hybrid DFT (HSE06) run on 4H-SiC in #186, nearest-neighbor Ge_Si–S_C pair, on the hexagonal site of C and the hexagonal site of Si, net spin 0 μB at charge +2 and 1 μB at charge +1 (remark: the pair isn't bound at some charges; from an extrapolated curve; such values missed their lab check) finished: relaxation energy (charge +1, from the geometry of charge +2) = 0.26 eV, Huang Rhys factor (charge +1, from the geometry of charge +2) = 5.2
hybrid DFT (HSE06) run on monoclinic HfO2 in P21/c, Y on Hf's site next to interstitial H, net spin 0 μB at charge 0 and 1 μB at charge -1 (remark: one charge is never the lowest (negative U); such values missed their lab check) finished: relaxation energy (charge 0, from the geometry of charge -1) = 1.02 eV, Huang Rhys factor (charge 0, from the geometry of charge -1) = 26, effective phonon energy (charge 0, along the 0/-1 configuration coordinate) = 33 meV, effective phonon energy (charge -1, along the 0/-1 configuration coordinate) = 29 meV
DFT (r2SCAN) run on monoclinic Ga2O3, nearest-neighbor Ti_Ga–Va_O pair, on the Ga site with 6 O neighbours at a mean 2.00 Å and the O site with 4 Ga neighbours at a mean 2.01 Å, net spin 0 μB at charge +3 and 1 μB at charge +2 (remark: one charge is never the lowest (negative U); the pair isn't bound at some charges; from an extrapolated curve; such values missed their lab check) finished: relaxation energy (charge +2, from the geometry of charge +3) = 0.77 eV, Huang Rhys factor (charge +2, from the geometry of charge +3) = 15
DFT (r2SCAN) run on bixbyite In2O3 in #206, C_O, net spin 1 μB at charge +3 and 0 μB at charge +2 (remark: it has rearranged away from the named sites; a lower state was found; one charge is never the lowest (negative U); such values missed their lab check) finished: relaxation energy (charge +3, from the geometry of charge +2) = 0.81 eV, Huang Rhys factor (charge +3, from the geometry of charge +2) = 49, effective phonon energy (charge +3, along the +3/+2 configuration coordinate) = 13 meV, effective phonon energy (charge +2, along the +3/+2 configuration coordinate) = 16 meV
hybrid DFT (HSE06) run on GaAs, Ga_As, net spin 1 μB at charge -1 and 0 μB at charge -2 (remark: such values missed their lab check) finished: relaxation energy (charge -1, from the geometry of charge -2) = 0.20 eV, Huang Rhys factor (charge -1, from the geometry of charge -2) = 12, effective phonon energy (charge -1, along the -1/-2 configuration coordinate) = 16 meV, relaxation energy (charge -2, from the geometry of charge -1) = 0.25 eV, Huang Rhys factor (charge -2, from the geometry of charge -1) = 13, effective phonon energy (charge -2, along the -1/-2 configuration coordinate) = 19 meV
DD-r²SCAN run on GaN, nearest-neighbor Ge_Ga–Va_Ga pair, net spin 3 μB at charge +1 and 2 μB at charge 0 (remark: the spin is unsure; such values missed their lab check) finished: relaxation energy (charge +1, from the geometry of charge 0) = 0.62 eV, Huang Rhys factor (charge +1, from the geometry of charge 0) = 15, effective phonon energy (charge +1, along the +1/0 configuration coordinate) = 35 meV, relaxation energy (charge 0, from the geometry of charge +1) = 0.57 eV, Huang Rhys factor (charge 0, from the geometry of charge +1) = 14, effective phonon energy (charge 0, along the +1/0 configuration coordinate) = 36 meV